Computed values

At the HSE06 level, Ba3Sb2S7 in C2/c shows a theoretical smallest direct gap of 2.84 eV, a theoretical band gap with SOC of 2.76 eV and a theoretical direct gap Eg,dir with spin-orbit coupling included of 2.83 eV. At the HSE06 level, PtLa2NaO6 in P21/c shows a theoretical smallest direct gap of 1.02 eV. At the r2SCAN level, AgCa2F6 in P-1 shows a theoretical smallest direct gap of 1.26 eV. According to HSE06, Sr3Al2O6 in I4/mmm has a theoretical smallest direct gap of 3.86 eV and a theoretical band gap with SOC of 3.64 eV. When Sr3Al2O6 (Pa-3) is measured, the band gap is 6.3 eV. According to HSE06, PuCoTlS3 in P21/m has a theoretical smallest direct gap of 1.56 eV. According to HSE06, PuNaCsCl6 in P-31c has a theoretical smallest direct gap of 3.02 eV. According to HSE06, C2H8AsNO3 in P21 has a theoretical smallest direct gap of 5.34 eV and a theoretical band gap with SOC of 5.34 eV. According to HSE06, Cu2Sr3O4Br2 in I4/mmm has a theoretical smallest direct gap of 3.33 eV. According to GW (G0W0@HSE06), CdAg2SiO4 in I-4 has a theoretical smallest direct gap of 3.05 eV, a QP renormalization factor Z_VBM of 0.79, a CBM quasiparticle weight Z of 0.84, a theoretical band gap with SOC of 2.06 eV and a theoretical direct gap Eg,dir with spin-orbit coupling included of 3.02 eV. According to HSE06, Fe2AgKCl8 in P-3m1 has a theoretical smallest direct gap of 3.08 eV. At the HSE06 level, Rh2CaTeO6 in R3 shows a theoretical smallest direct gap of 2.47 eV, a theoretical band gap with SOC of 1.93 eV and a theoretical direct gap Eg,dir with spin-orbit coupling included of 2.43 eV. At the r2SCAN level, Eu2LuNbO6 in P21/c shows a theoretical smallest direct gap of 0.35 eV. According to HSE06, C10H6F2N4 in P-1 has a theoretical smallest direct gap of 2.39 eV and a theoretical band gap with SOC of 2.35 eV. According to GW (G0W0@r²SCAN), In2TeS2 in I41md has a theoretical smallest direct gap of 2.99 eV, a QP renormalization factor Z_VBM of 0.76, a CBM quasiparticle weight Z of 0.80, a theoretical band gap with SOC of 2.88 eV and a theoretical direct gap Eg,dir with spin-orbit coupling included of 2.88 eV. At the HSE06 level, Fr3Rb2IO6 in C2/m shows a theoretical smallest direct gap of 2.94 eV, a theoretical band gap with SOC of 2.91 eV and a theoretical direct gap Eg,dir with spin-orbit coupling included of 2.94 eV. At the HSE06 level, ZnSiF6 in R-3 shows a theoretical smallest direct gap of 8.77 eV and a theoretical band gap with SOC of 8.60 eV. According to HSE06, RbCaRuCl6 in P312 has a theoretical smallest direct gap of 2.22 eV. At the HSE06 level, MgMnGaO4 in P4122 shows a theoretical smallest direct gap of 3.24 eV. At the HSE06 level, TiTl2Br5Cl in I4mm shows a theoretical smallest direct gap of 2.49 eV, a theoretical band gap with SOC of 2.37 eV and a theoretical direct gap Eg,dir with spin-orbit coupling included of 2.37 eV. At the HSE06 level, RhBaAsO6 in P312 shows a theoretical smallest direct gap of 1.88 eV. At the HSE06 level, CuSO3 in C2/m shows a theoretical smallest direct gap of 2.81 eV. According to HSE06, MgCeK2Te4 in P2/m has a theoretical smallest direct gap of 1.49 eV, a theoretical band gap with SOC of 1.06 eV and a theoretical direct gap Eg,dir with spin-orbit coupling included of 1.32 eV. At the r²SCAN+rVV10 level, C30H48O2 in P-1 shows a theoretical smallest direct gap of 3.17 eV. According to r2SCAN, TlV(SeO4)2 in C2/m has a theoretical smallest direct gap of 0.87 eV and a theoretical band gap with SOC of 0.85 eV.